formula, space group, system, theory, remark, result
m-HfO₂, -, "complex of a nitrogen-for-oxygen substitution and a titanium-for-hafnium substitution, charge 0, spin 1/2, on the O site with 3 Hf at a mean 2.08 Å, about C1 symmetry, nucleus: O with 3 Hf at 2.04 to 2.14 Å, 2.8 Å from the atom with the most spin", PBEsol on HSE06 geometries, this charge is never the stable one, ¹⁷O isotropic hyperfine coupling constant -4.84 MHz; ¹⁷O dipolar hyperfine coupling T (A∥ = a_iso + 2T) -5.52 MHz; nuclear quadrupole coupling constant of ¹⁷O -0.48 MHz; Voronoi spin population of the atom 0.035 electrons
ZrHfO₄, Pc, "complex of a gallium-for-hafnium substitution and an yttrium-for-zirconium substitution, polar orthorhombic phase, Hf and Zr in alternate (001) planes, charge -1, spin 1/2, about C1 symmetry, nucleus: O with 1 Ga at 2.00 Å, 1 Hf at 2.29 Å and 1 Y at 2.42 Å, with the most spin", PBEsol on HSE06 geometries, this charge is never the stable one, ¹⁷O isotropic hyperfine coupling constant -26.3 MHz; ¹⁷O dipolar hyperfine coupling T (A∥ = a_iso + 2T) -87.9 MHz; nuclear quadrupole coupling constant of ¹⁷O -8.31 MHz; Voronoi spin population of the atom 0.588 electrons
baddeleyite (ZrO₂), -, "complex of a gallium-for-zirconium substitution and a niobium-for-zirconium substitution, charge +1, spin 1/2, about C1 symmetry, nucleus: O with 1 Ga at 1.91 Å and 2 Zr at 2.04 to 2.15 Å, 2.74 Å from the atom with the most spin", r2SCAN on HSE06 geometries, "a lower, rearranged state exists; in a test radical the isotropic part was over 25% off the all-electron value", ¹⁷O isotropic hyperfine coupling constant -6.25 MHz; ¹⁷O dipolar hyperfine coupling T (A∥ = a_iso + 2T) -6.38 MHz
alpha-Al₂O₃, R3̄c, "complex of a gallium-for-aluminum substitution and the oxygen self-interstitial, charge +1, spin 1/2, about C1 symmetry, nucleus: O with 3 Al at 1.87 to 2.01 Å and 1 Ga at 2.06 Å, 3.39 Å from the atom with the most spin", PBEsol on HSE06 geometries, -, ¹⁷O isotropic hyperfine coupling constant -9.38 MHz; ¹⁷O dipolar hyperfine coupling T (A∥ = a_iso + 2T) -7.08 MHz; nuclear quadrupole coupling constant of ¹⁷O 2.42 MHz; Voronoi spin population of the atom 0.043 electrons
rutile GeO₂, P4₂/mnm, "complex of a nitrogen-for-oxygen substitution and a nitrogen-for-oxygen substitution, charge -1, spin 1/2, about C1 symmetry, nucleus: O with 3 Ge at 1.86 to 2.00 Å, 2.68 Å from the atom with the most spin", PBEsol on HSE06 geometries, -, ¹⁷O isotropic hyperfine coupling constant -1.39 MHz; ¹⁷O dipolar hyperfine coupling T (A∥ = a_iso + 2T) -2.94 MHz; nuclear quadrupole coupling constant of ¹⁷O 7.58 MHz; Voronoi spin population of the atom 0.016 electrons
α-quartz SiO2, P3221, "Al on Si's site next to interstitial K, charge +1, spin 1/2, about C1 symmetry, nucleus: O with 2 Si at 1.61 to 1.63 Å, 4.84 Å from the atom with the most spin", r2SCAN on HSE06 geometries, "HSE06, which gave the structure, may spread the hole too far; in a test radical the isotropic part was over 25% off the all-electron value", ¹⁷O isotropic hyperfine coupling constant -9.05 MHz; ¹⁷O dipolar hyperfine coupling T (A∥ = a_iso + 2T) -3.99 MHz